crystal  symmetry  experimental value  functional  remark  formation energy from the elements [eV/atom]
FeScF6  R-3  -  HSE06 hybrid DFT  doubtful  -3.45
tetragonal barium yttrium sulfide Ba₃Y₂S₆  No. 139  -  r2SCAN-L  -  -2.29
Cs2ScLuS4  P-3m1  -  r2SCAN+D3(BJ)-ATM  -  -2.12
hexagonal cesium orthoborate  No. 176  -  DFT (PBEsol)  -  -1.95
CsRbCdZn2O4  Cm  -  HSE06 hybrid DFT  -  -1.26
rhombohedral lanthanum copper selenide LaCuSe₂  No. 166  -  HSE06 hybrid DFT  -  -1.44
cubic Ir-Au-In compound IrAuIn₂  No. 225  -  TPSS  -  -0.01
tetragonal Ga₂AlBAs₄  No. 111  -  r2SCAN meta-GGA  -  -0.29
tetragonal Mo-Ni-Ru compound MoNi₂Ru  No. 123  -  HSE06 hybrid DFT  -  0.26
monoclinic Al₂Si₂O₇  No. 12  Al2Si2O7 (metakaolinite): formation enthalpy -3341 kJ/mol, or -3.1481 eV/atom (298 K)  r2SCAN meta-GGA  -  -3.08
tetragonal ordered Mg₀.₅Cd₀.₅Sc  No. 123  -  PET-OMat-S (machine-learned potential)  -  -0.18
rhombohedral bismuth scandium oxide  No. 148  -  r2SCAN+D3(BJ)  -  -2.53
triclinic yttrium scandium tungsten oxide Y₅ScWO₁₂  No. 1  -  r2SCAN meta-GGA  -  -3.62
orthorhombic disodium tetrachloromercurate  No. 65  -  SCAN  -  -1.50
hexagonal zirconium vanadium boride ZrV₃B₈  No. 191  -  LDA+SOC  doubtful: it includes the strain energy of another functional's geometry  -0.84
cubic ordered Ba₀.₅Ca₀.₅GeO₃  No. 225  -  r2SCAN meta-GGA  -  -2.33